First-principles data

According to GGA-PBEsol, Th2P2Se (P-3m1) has a K_0 of 89 GPa.
According to SevenNet-0 (machine-learned potential), Mg2ZrO4 (C2/m) has a K_0 of 125 GPa.
According to GGA-PBEsol, CuGe2P3 (Imm2) has a K_0 of 89 GPa. Measurements on CuGe2P3 (E1, F-43m) find a bulk modulus of 86.7 GPa.
At the PET-OMat-S (machine-learned potential) level, ordered CdS0.4Te0.6 (R3m) shows a K_0 of 39 GPa.
According to GGA-PBEsol, PdRhMg4 (P4/mmm) has a K_0 of 67 GPa.
At the HSE06 hybrid DFT level, Ga2AgTi (P4/mmm) shows a K_0 of 115 GPa.
At the PET-MAD-S 1.6 (machine-learned potential) level, Zn2SbBr (I-42d) shows a K_0 of 31 GPa.
At the r2SCAN meta-GGA level, Al2TaHf (Cmmm) shows a K_0 of 142 GPa.
According to GGA-PBEsol, ZnCuLa2Si2 (P-6m2) has a K_0 of 85 GPa.
According to PET-MAD-S 1.6 (machine-learned potential), SnV4C2Se (P-6m2) has a K_0 of 153 GPa.
At the GGA-PBEsol level, PdNb3 (Pm-3n) shows a K_0 of 203 GPa.
At the PET-OMat-S (machine-learned potential) level, TlCd2PN4 (Pmn2_1) shows a K_0 of 116 GPa.
According to PET-OMat-S (machine-learned potential), WNb2B6 (R-3m) has a K_0 of 278 GPa.
At the PET-OMAD-S (machine-learned potential) level, InAgC4P2N2 (Cmm2) shows a K_0 of 26 GPa.
At the PET-OMAD-S (machine-learned potential) level, Ge9Si5 (R3m) shows a K_0 of 72 GPa.
At the PET-OMAD-S (machine-learned potential) level, ordered InTe0.5S0.5 (Pmn2_1) shows a K_0 of 28 GPa.